Formula; Case; Functional; Remark; Result
elementary step Al(CH₃)₂Cl* → Al(CH₃)Cl* + CH₃* on RhAl(110) with mixed Al/Rh termination; -; harmonic transition-state theory on RPBE//rev-vdW-DF2; -; "log10 of the forward rate constant in s⁻¹ (200 °C) 12.6; log10 of the forward rate constant in s⁻¹ (300 °C) 12.6; log10 of the forward rate constant in s⁻¹ (400 °C) 12.6; log10 of the backward rate constant in s⁻¹ (300 °C, per site at unit coverages) 10.5; log10 of the reaction probability per collision from the gas (300 °C) -1.2"
reaction CCHCHCHC* + O* → CCHCHCC* + OH* on the Ru(10-15) surface; -; harmonic transition-state theory on optB88-vdW//rev-vdW-DF2; the same calculation in rev-vdW-DF2 missed its lab check on barriers; "log10 of the forward rate constant in s⁻¹ (200 °C, per site at unit coverages) -5.2; log10 of the forward rate constant in s⁻¹ (300 °C, per site at unit coverages) -2.0; log10 of the forward rate constant in s⁻¹ (400 °C, per site at unit coverages) 0.3; log10 of the backward rate constant in s⁻¹ (300 °C, per site at unit coverages) 2.5"
surface reaction CCHCHCCHO_ads → CHCCHCHC_ads + O_ads on single-crystal Rh(211); -; harmonic transition-state theory on RPBE//rev-vdW-DF2; -; "log10 of the forward rate constant in s⁻¹ (200 °C) 1.7; log10 of the forward rate constant in s⁻¹ (300 °C) 3.6; log10 of the forward rate constant in s⁻¹ (400 °C) 5.0; log10 of the backward rate constant in s⁻¹ (300 °C, per site at unit coverages) 1.0"
reaction MoCl* + H* → Mo* + HCl* on Si-terminated hexagonal MoSi2(10-11); -; harmonic transition-state theory on r²SCAN+rVV10//rev-vdW-DF2; "the same calculation in rev-vdW-DF2 missed its lab check on barriers; the saddle is mainly another motion than the bond's breaking"; "log10 of the forward rate constant in s⁻¹ (200 °C, per site at unit coverages) -14.2; log10 of the forward rate constant in s⁻¹ (300 °C, per site at unit coverages) -9.0; log10 of the forward rate constant in s⁻¹ (400 °C, per site at unit coverages) -5.4; log10 of the backward rate constant in s⁻¹ (300 °C, per site at unit coverages) 13.1"
the reaction (CH3)2NNH2* → CH3N(CH2)NH2* + H* on Ir(111) precovered with 11.6 F per nm²; 1.03 nm² cell; harmonic transition-state theory on r²SCAN+rVV10//rev-vdW-DF2; "the same calculation in rev-vdW-DF2 missed its lab check on clean surfaces' barriers; may be too fast, as any rise to the separated fragments isn't counted"; "log10 of the forward rate constant in s⁻¹ (200 °C) 10.4; log10 of the forward rate constant in s⁻¹ (300 °C) 10.8; log10 of the forward rate constant in s⁻¹ (400 °C) 11.1"
the reaction Mo(PhEt)2* + O* → Mo(cyclo[C(CHCH3)CHCHCHCHCH])(PhEt)* + OH* on Mo(110) precovered with 9.1 O per nm²; 1.75 nm² cell, PhEt: ethylbenzene; harmonic transition-state theory on RPBE//rev-vdW-DF2; "includes a transfer of charge that depends on the cell, and is probably overstated; may be too fast, as any rise to the separated fragments isn't counted"; "log10 of the forward rate constant in s⁻¹ (200 °C, per site at unit coverages) -23.0; log10 of the forward rate constant in s⁻¹ (300 °C, per site at unit coverages) -16.9; log10 of the forward rate constant in s⁻¹ (400 °C, per site at unit coverages) -12.6"
C₂H₂* → 2 CH* on Si-terminated NbSi₂(10-12); -; harmonic transition-state theory on optB88-vdW//rev-vdW-DF2; the same calculation in rev-vdW-DF2 missed its lab check on barriers; "log10 of the forward rate constant in s⁻¹ (200 °C) 5.2; log10 of the forward rate constant in s⁻¹ (300 °C) 6.7; log10 of the forward rate constant in s⁻¹ (400 °C) 7.7; log10 of the backward rate constant in s⁻¹ (300 °C, per site at unit coverages) 2.7; log10 of the reaction probability per collision from the gas (300 °C) 0.0"
reaction AlH(N(CH3)2)* → Al(N(CH3)2)* + H* on Al-terminated RuAl(100); -; harmonic transition-state theory on r²SCAN+rVV10//rev-vdW-DF2; the same calculation in rev-vdW-DF2 missed its lab check on barriers; "log10 of the forward rate constant in s⁻¹ (200 °C) 0.9; log10 of the forward rate constant in s⁻¹ (300 °C) 3.1; log10 of the forward rate constant in s⁻¹ (400 °C) 4.6; log10 of the backward rate constant in s⁻¹ (300 °C, per site at unit coverages) 9.6"
the reaction NH2NH* → NHNH* + H* on Ni(111); -; harmonic transition-state theory on optB88-vdW//rev-vdW-DF2; the same calculation in rev-vdW-DF2 missed its lab check on barriers; "log10 of the forward rate constant in s⁻¹ (200 °C) 2.1; log10 of the forward rate constant in s⁻¹ (300 °C) 4.1; log10 of the forward rate constant in s⁻¹ (400 °C) 5.6; log10 of the backward rate constant in s⁻¹ (300 °C, per site at unit coverages) 4.3"
the reaction Cu(acac)2* + O* → Cu(acac)* + CH3C(O)2CHC(CH3)O* on Cu(111); acac: acetylacetonate; harmonic transition-state theory on r²SCAN+rVV10//rev-vdW-DF2; "the same calculation in rev-vdW-DF2 missed its lab check on barriers; the saddle is only one stage's, and another may be higher; DFT didn't follow the whole path"; "log10 of the forward rate constant in s⁻¹ (200 °C, per site at unit coverages) 3.0; log10 of the forward rate constant in s⁻¹ (300 °C, per site at unit coverages) 4.3; log10 of the forward rate constant in s⁻¹ (400 °C, per site at unit coverages) 5.2; log10 of the backward rate constant in s⁻¹ (300 °C, per site at unit coverages) 7.9"
reaction Ti(N(CH3)2)2Cl2* + H* → Ti(N(CH3)2)2Cl* + HCl* on Al-terminated γ-TiAl(110); -; harmonic transition-state theory on r²SCAN+rVV10//rev-vdW-DF2; "the same calculation in rev-vdW-DF2 missed its lab check on barriers; the energy of spin polarization is rev-vdW-DF2's; the slab's lower magnetic state isn't used"; "log10 of the forward rate constant in s⁻¹ (200 °C, per site at unit coverages) -12.8; log10 of the forward rate constant in s⁻¹ (300 °C, per site at unit coverages) -8.1; log10 of the forward rate constant in s⁻¹ (400 °C, per site at unit coverages) -4.9; log10 of the backward rate constant in s⁻¹ (300 °C, per site at unit coverages) 6.3"
the reaction CHNH* → CNH* + H* on Si-terminated CoSi2(111); -; harmonic transition-state theory on optB88-vdW//rev-vdW-DF2; "the same calculation in rev-vdW-DF2 missed its lab check on barriers; the barrier may be too low, as DFT didn't follow the whole path"; "log10 of the forward rate constant in s⁻¹ (200 °C) 1.0; log10 of the forward rate constant in s⁻¹ (300 °C) 3.2; log10 of the forward rate constant in s⁻¹ (400 °C) 4.7; log10 of the backward rate constant in s⁻¹ (300 °C, per site at unit coverages) 4.4"
decomposition SiFN(CH₃)₂* → SiN(CH₃)₂* + F* over Ni-terminated δ-Ni₂Si(100), indexed with b < a < c; -; harmonic transition-state theory on RPBE//rev-vdW-DF2; -; "log10 of the forward rate constant in s⁻¹ (200 °C) -1.7; log10 of the forward rate constant in s⁻¹ (300 °C) 0.9; log10 of the forward rate constant in s⁻¹ (400 °C) 2.7; log10 of the backward rate constant in s⁻¹ (300 °C, per site at unit coverages) 5.5"
reaction Mo((CH3)3CN)(N(CH3)2)2* → Mo(N(CH3)2)2* + (CH3)3CN* on Mo/N-terminated β-Mo2N(001); -; harmonic transition-state theory on r²SCAN+rVV10//rev-vdW-DF2; "the same calculation in rev-vdW-DF2 missed its lab check on barriers; the program warned about an electronic state; the barrier may be too low, as DFT didn't follow the whole path"; "log10 of the forward rate constant in s⁻¹ (200 °C) 0.0; log10 of the forward rate constant in s⁻¹ (300 °C) 2.3; log10 of the forward rate constant in s⁻¹ (400 °C) 3.9; log10 of the backward rate constant in s⁻¹ (300 °C, per site at unit coverages) 3.2"
splitting of chemisorbed Al(C₂H₅)₃Br into adsorbed Al(C₂H₅)₃ and a bromine adatom on Al-terminated Al₃Ta(110); -; harmonic transition-state theory on r²SCAN+rVV10//rev-vdW-DF2; "the same calculation in rev-vdW-DF2 missed its lab check on barriers; the barrier may be too low, as DFT didn't follow the whole path"; "log10 of the forward rate constant in s⁻¹ (200 °C) 8.0; log10 of the forward rate constant in s⁻¹ (300 °C) 8.9; log10 of the forward rate constant in s⁻¹ (400 °C) 9.5; log10 of the backward rate constant in s⁻¹ (300 °C, per site at unit coverages) 5.3"
the reaction Al(CH3CH(CH2)CH3)(N(CH3)2)* → Al(N(CH3)2)* + CH3CH(CH2)CH3* on Al/Sc-terminated Al3Sc(111); -; harmonic transition-state theory on rev-vdW-DF2; "this method missed its lab check on barriers; the barrier may be too low, as DFT didn't follow the whole path"; "log10 of the forward rate constant in s⁻¹ (200 °C) -2.1; log10 of the forward rate constant in s⁻¹ (300 °C) 0.4; log10 of the forward rate constant in s⁻¹ (400 °C) 2.2; log10 of the backward rate constant in s⁻¹ (300 °C, per site at unit coverages) 4.9"